Computed values

| compound | system | theory | remark | mean polar displacement of Ti along a [Å] | mean polar displacement of Ti along b [Å] | mean polar displacement of Ti along c [Å] | ionic polarization from formal charges [μC/cm²] |
|---|---|---|---|---|---|---|---|
| Al/Mo co-substituted rutile TiO2 (2 Al and 1 Mo per 16 f.u., each replacing one Ti) | lowest-energy configuration found, zero stress, Fmm2, ideal rutile axes a ≤ b | DFT (LDA) | not checked against measurements; functionals disagree on whether it's polar; undoped rutile TiO2 comes out much too soft; includes local shifts around the defects | 0.000 | 0.000 | 0.015 | 3.8 |